Computed values

tetragonal FeBiO4 in I4_1md by r2SCAN+U -> calculated smallest valence-to-conduction band separation at the same k-point 0.26 eV
tetragonal Al10Ga4ZnZr in P4/mmm by r²SCAN -> ρ(300 K) for 8 nm × 8 nm wire from r2SCAN 17.6 μΩ-cm
AlB2-type ScB2 in P6/mmm by a learned potential, harmonic, on a structure that the potential relaxed and DFT didn't -> minimum optical mode frequency at Γ from a machine-learning force field (MLFF, imaginary modes negative) 425 1/cm, highest zone-centre mode wavenumber from an ML force field neglecting LO/TO splitting 808 1/cm, lowest cell-doubling zone-boundary phonon frequency (MLIP, imaginary modes shown as negative) 261 1/cm, imaginary soft-mode frequency from an ML potential (most negative value, 0 if none) 0 1/cm, phonon ω_max (MLIP) 813 1/cm, mean phonon frequency ⟨ω⟩ (MLIP) 496 1/cm
GeTeO5 in P-1 by G₀W₀@r2SCAN (with r2SCAN's spin-orbit coupling added) -> minimum vertical band gap from one-shot GW with spin-orbit coupling 4.81 eV, calculated offset of the smallest direct gap above the band gap in G0W0 with SOC 0.11 eV
CsGaSO3Cl3F in P1 by r2SCAN+rVV10 -> average volume per atom 24 Å3/atom
tetragonal SnCdRb2Te4 in I-42m by r2SCAN+rVV10 -> average volume per atom 36 Å3/atom
ScZrSe2 in P-6m2 by GGA-PBEsol -> shear elastic modulus 72 GPa, Young modulus 177 GPa
Ag6Cd3Sb4Se9S3 in P1 by r²SCAN -> largest principal value of the r2SCAN BTE lattice thermal conductivity tensor at room temperature 0.46 W/m·K
hexagonal OsTiP in P-62m by r2SCAN+rVV10 -> K_0 262 GPa
Pd4Si in Cmmm by r²SCAN -> shear elastic modulus 57 GPa, Young modulus 154 GPa; vs measured: Pd4Si (amorphous): shear modulus = 35.5 GPa (293 K), Young's modulus = 87 GPa
monoclinic Ag2LiSbSeS3 in P2_1/c by r²SCAN -> average volume per atom 24 Å3/atom
tetragonal SnCu2Mg2Ge in P-4m2 by r²SCAN -> optical transmission window width above the lowest-energy plasmon 0.00 eV, hyperbolic window width ΔE 0.00 eV, C* value in CIELAB colour space 55, L* 56, a* 50, CIE 1976 colour parameter b* -21